First-principles data

formula	case	theory	Sr–I distance [angstrom]
gaseous SrI⁺	singlet, cation of: strontium monoiodide	ωB97X-D3(BJ)	2.753